{"compound": "tetragonal aluminum telluride(0 0 1) slab", "space_group": "I-42d", "method": "r²SCAN", "ionization energy [eV]": 5.83}
{"compound": "Hg6Ga2Se9", "space_group": "P-4n2", "system": "(100) surface", "method": "r²SCAN", "ionization energy [eV]": 5.89}
{"compound": "monoclinic GaLaTe2(0 1 1) slab", "space_group": "P2_1/m", "method": "r2SCAN+rVV10", "ionization energy [eV]": 4.80}
{"compound": "monoclinic MnCaSiO5(1 0 0) slab", "space_group": "C2/c", "method": "r²SCAN", "ionization energy [eV]": 6.79}
{"compound": "triclinic Al3PdF12(0 1 1) slab", "space_group": "P-1", "method": "r²SCAN", "ionization energy [eV]": 9.87}
{"compound": "orthorhombic Tm2SrO4(1 3 0) slab", "space_group": "Cmcm", "method": "r²SCAN", "remark": "4f levels left out", "ionization energy [eV]": 4.34}
{"compound": "monoclinic LiBiO4H2(1 0 1) slab", "space_group": "P2_1/c", "method": "r2SCAN+D4", "ionization energy [eV]": 6.31}
{"compound": "monoclinic Cu6CaO8(0 0 1) slab", "space_group": "C2/m", "method": "r2SCAN+U+rVV10", "ionization energy [eV]": 6.02}